DFT results

crystal & space group & method & bulk modulus K [GPa] & measured \\
\hline
TlBa2RhNb2O9 & P-3m1 & DFT (r2SCAN) & 178 & - \\
Zn$_{4}$B$_{6}$O$_{12}$Te & I-43m & DFT (r2SCAN) & 189 & - \\
InAsTe$_{3}$ & P2$_{1}$/m & r2SCAN+rVV10 & 32 & - \\
TiTaV$_{2}$O$_{9}$I & P4/n & r2SCAN+rVV10 & 42 & - \\
Zr$_{2}$Sn & Pnma & DFT (r2SCAN) & 106 & - \\
ZnVO$_{3}$F & Pca2$_{1}$ & r2SCAN+rVV10 & 152 & - \\
CuZnScS$_{3}$ & R3m & DFT (r2SCAN) & 85 & - \\
Sb$_{16}$Te$_{3}$ & R-3m & r2SCAN+D4 & 37 & - \\
SrAcAlTiO$_{6}$ & P4/nmm & DFT (r2SCAN) & 192 & - \\
Ca$_{3}$MgSnTe$_{5}$ & R3m & r2SCAN+rVV10 & 44 & - \\
Mg$_{24}$CrV$_{5}$O$_{30}$ & P1 & r2SCAN+U & 169 & - \\
HfNbGe & P63/mmc & DFT (r2SCAN) & 156 & - \\
YPt & P6$_{3}$/mmc & DFT-PBEsol & 110 & - \\
orthorhombic-I ZrO$_{2}$ & Pbca & DFT (r2SCAN) & 209 & bulk modulus = 290 GPa (OI) \\
Cu$_{2}$PoO$_{4}$ & I4$_{1}$/a & r2SCAN+U+rVV10 & 185 & - \\
BeGaAlGeN4 & Pc & DFT (r2SCAN) & 205 & - \\